Task: estimate the r²SCAN+rVV10 result for a BiTeCl/GeS van der Waals heterostructure (remark: unreliable, as it has next to no gap).
Answer: interfacial binding energy (E<sub>b</sub>) 12.2 meV/Å^2, interlayer distance 3.24 Å and potential step due to the interface dipole 0.00843 eV

Task: estimate the r²SCAN+rVV10 result for TiO<sub>2</sub> (101) [P4<sub>2</sub>/mnm] covered by Ca<sub>2</sub>Al<sub>2</sub>O<sub>5</sub> (010).
Answer: interface separation energy 1.82 J/m^2, shortest nearest-neighbour distance across the interface 1.80 Å and interface dipole potential step ΔV -0.791 eV

Q: What does DFT-r2SCAN give for ZrGe3 in Cmcm?
A: The incompressibility is 108 GPa.

Task: estimate the DFT-r2SCAN result for the (121) Zr<sub>3</sub>P surface in Pnma.
Answer: work function 3.7 eV

Q: What does HSE06 with spin–orbit coupling give for the junction between InGaAs (In fraction 0.9375) and AlAsSb (Sb fraction 0.125) (substrate: In<sub>0.625</sub>Al<sub>0.375</sub>As(001))?
A: The CBM of AlAs<sub>0.875</sub>Sb<sub>0.125</sub> relative to In<sub>0.9375</sub>Ga<sub>0.0625</sub>As is 0.841 eV, the VBM of In<sub>0.9375</sub>Ga<sub>0.0625</sub>As relative to AlAs<sub>0.875</sub>Sb<sub>0.125</sub> is 0.290 eV, the computed band gap of In<sub>0.9375</sub>Ga<sub>0.0625</sub>As is 0.341 eV and the computed band gap of AlAs<sub>0.875</sub>Sb<sub>0.125</sub> is 1.47 eV.

Task: estimate the r²SCAN+rVV10 with HSE06 band edges result for the NbSe<sub>2</sub>/WSe<sub>2</sub> monolayer junction (remark: this method failed a lab check: a barrier's change between two contacts, against spectra).
Answer: n-SBH 1.83 eV and p-SBH -0.0834 eV

Task: estimate the r²SCAN+rVV10 with HSE06 band edges result for the Fe (110)/KMgF<sub>3</sub> (100) interface, coincidence cell 3 (remark: this method failed a lab check: a barrier's change between two metals on one substrate).
Answer: n-SBH 4.26 eV and p-SBH 5.54 eV

Q: What does r²SCAN with HSE06 band edges give for Ba on BeTe(110) (remark: this method failed a lab check: a barrier's change between two contacts on one III–V crystal; this method failed a lab check: a barrier's change between two nitrides or other such compounds on Si or Ge)?
A: The n-SBH is 0.984 eV and the p-SBH is 1.42 eV.

Q: What does r²SCAN+rVV10 give for Pm-3m NbIr3(100) on P4/nmm WO3(001)?
A: The shortest nearest-neighbour distance across the interface is 2.17 Å and the interface dipole potential step ΔV is -0.921 eV.

Q: What does r²SCAN+rVV10 with HSE06 band edges give for PtSe2 on PtS2?
A: The CBM of PtSe<sub>2</sub> relative to PtS<sub>2</sub> is 0.110 eV.

Task: estimate the HSE06 with r²SCAN's spin-orbit shift result for a PdSe<sub>2</sub>/MoSe<sub>2</sub> van der Waals heterostructure.
Answer: computed band gap of MoSe<sub>2</sub> 1.79 eV and computed band gap of PdSe<sub>2</sub> 2.25 eV

Q: What does HSE06 with r²SCAN's spin-orbit shift give for MoSe2 on Mo0.25W0.75S2?
A: The computed band gap of Mo<sub>0.25</sub>W<sub>0.75</sub>S<sub>2</sub> is 2.05 eV and the computed band gap of MoSe<sub>2</sub> is 1.79 eV.

Task: estimate the r²SCAN+rVV10 with HSE06 band edges result for the LaPb<sub>3</sub> (100)/MgO (100) interface (remark: this method failed a lab check: a barrier's change between two metals on one substrate).
Answer: n-SBH 2.84 eV and p-SBH 3.85 eV

Task: estimate the r²SCAN with HSE06 band edges result for the HfSi<sub>2</sub>–InAlP<sub>2</sub> (001) interface (remark: this method failed a lab check: a barrier's change between two contacts on one III–V crystal; this method failed a lab check: a barrier's change between two nitrides or other such compounds on Si or Ge).
Answer: n-SBH 1.15 eV and p-SBH 1.08 eV

Task: estimate the DFT-r2SCAN result for MgS in F-43m.
Answer: shear modulus G 21.2 GPa and Young's modulus (Y) 56.9 GPa

Q: What does r²SCAN+rVV10 give for TmTl (110) covered by TaN (10-10) [P-6m2]?
A: The interface separation energy is 2.19 J/m^2, the shortest nearest-neighbour distance across the interface is 2.20 Å and the contact potential difference Φ(TaN) − Φ(TmTl) is 1.50 eV.

Q: What does r²SCAN+rVV10 give for MgO<sub>2</sub>H<sub>2</sub> (0001) covered by NbAu<sub>2</sub> (10-10) (remark: this method failed a lab check: work of separation)?
A: The interface separation energy is 1.87 J/m^2.

Task: estimate the DFT-r2SCAN result for BiGaHf<sub>2</sub>O<sub>8</sub> in P2.
Answer: density 8.86 g cm⁻³, formation energy ΔE<sub>cp</sub> relative to the most competing phases 76 meV per atom and E<sub>coh</sub> per atom 5.92 eV atom⁻¹

Task: estimate the r²SCAN+rVV10 with HSE06 band edges result for LiI (100) on top of AlInP<sub>2</sub> (100) [zincblende (110)].
Answer: VBM of LiI relative to AlInP<sub>2</sub> -1.15 eV and CBM of LiI relative to AlInP<sub>2</sub> 1.63 eV

Task: estimate the r²SCAN+rVV10 with HSE06 band edges result for hexagonal BN (0001) on top of MgTe (10-10).
Answer: VBM of BN relative to MgTe -1.27 eV and CBM of BN relative to MgTe 1.13 eV

Task: estimate the r²SCAN+rVV10 with HSE06 band edges result for Na<sub>2</sub>S (111) on top of cubic CdS (110).
Answer: VBM of Na<sub>2</sub>S relative to CdS -0.581 eV and CBM of Na<sub>2</sub>S relative to CdS 0.894 eV

Task: estimate the r²SCAN+rVV10 result for B<sub>6</sub>O (10-11) covered by Al (100) (remark: this method failed a lab check: work of separation).
Answer: interface separation energy 3.12 J/m^2

Task: estimate the r²SCAN+rVV10 result for Fm-3m Li2S(111) on I-42d AgInS2(101), fit 2.
Answer: interface separation energy 0.457 J/m^2, shortest nearest-neighbour distance across the interface 2.31 Å and interface dipole potential step ΔV -1.94 eV

Q: What does r²SCAN+rVV10 with HSE06 band edges give for NaF (100) on top of Sr<sub>3</sub>GeO (010)?
A: The VBM of NaF relative to Sr<sub>3</sub>GeO is -6.78 eV and the CBM of NaF relative to Sr<sub>3</sub>GeO is 1.40 eV.

Task: estimate the r²SCAN+rVV10 with HSE06 band edges result for the Be (0001)/BeS (110) interface (remark: this method failed a lab check: a barrier's change between two metals on one substrate).
Answer: n-SBH 1.37 eV and p-SBH 2.71 eV

Q: What does DFT-r2SCAN give for the (10-10) Y<sub>3</sub>Ni<sub>2</sub>IrAl<sub>3</sub> surface in P-62m (no spin)?
A: The work function is 3.0 eV.

Task: estimate the r²SCAN+rVV10 result for Fm-3m CdF2(110) on I-42d CaGeN2(001), fit 2.
Answer: interface separation energy 1.55 J/m^2, shortest nearest-neighbour distance across the interface 1.89 Å and interface dipole potential step ΔV -0.555 eV

Q: What does r²SCAN+rVV10 give for trigonal Pr<sub>2</sub>O<sub>3</sub> (0001) covered by Si (111)?
A: The shortest nearest-neighbour distance across the interface is 1.70 Å.

Task: estimate the r²SCAN+rVV10 with HSE06 band edges result for P42/mnm SnO2(110) on 4H SiC(10-10).
Answer: VBM of SnO<sub>2</sub> relative to SiC -2.14 eV and CBM of SnO<sub>2</sub> relative to SiC -2.42 eV

Task: estimate the r²SCAN+rVV10 with HSE06 band edges result for PbI<sub>2</sub> (0001) [4H polytype] on top of SnSe (100) [Pnma].
Answer: VBM of PbI<sub>2</sub> relative to SnSe -1.80 eV and CBM of PbI<sub>2</sub> relative to SnSe -0.583 eV

Q: What does r²SCAN+rVV10 with HSE06 band edges give for Fm-3m MgO(100) on P63/mmc SrIn2P2(0001)?
A: The VBM of MgO relative to SrIn<sub>2</sub>P<sub>2</sub> is -3.27 eV and the CBM of MgO relative to SrIn<sub>2</sub>P<sub>2</sub> is 2.42 eV.

Task: estimate the r²SCAN+rVV10 with HSE06 band edges result for a HfS<sub>3</sub>/MoO<sub>3</sub> van der Waals heterostructure (remark: unreliable, as it has next to no gap; this method failed a lab check: barrier for holes).
Answer: VBM of MoO<sub>3</sub> relative to HfS<sub>3</sub> -2.44 eV